First-principles data

With DFT (PBEsol), we obtain for CaS$_{2}$Sr [R$\bar{3}$m] a CBM effective mass of 0.40 m₀.